| Compound | Space group | System | Functional | Substitutional energy [eV] |
|---|---|---|---|---|
| Ni6SnSe2 | Cm | Bi substituting for Sn, 1 in 4 | HSE | 1.30 |